hexagonal La2O3 in P-3m1, Cr on La's site, charge -2, spin 5/2, about C1 symmetry, nucleus: La with 7 O at 2.35 to 2.95 Å, 3.37 Å from the atom with the most spin, mean of 2 alike / HSE06 (remark: hardly checked against measurements for such a metal; this charge is never the stable one; the ground state is unsure; the isotropic part lacks core polarization) / principal ¹³⁹La hyperfine coupling of smallest magnitude: 1.23 MHz / intermediate-magnitude principal value of the ¹³⁹La hyperfine tensor: 1.38 MHz / principal ¹³⁹La hyperfine coupling of largest magnitude: 3.50 MHz